Calculated properties

| crystal | symmetry | system | theory | density of states within about 0.4 eV of the Fermi level [states/eV per atom] |
|---|---|---|---|---|
| IrNiCu2Al4 | Cmm2, orthorhombic | neutral Cu-on-Al antisite (site 2 of 3), 32-atom cell | HISS | 0.175 |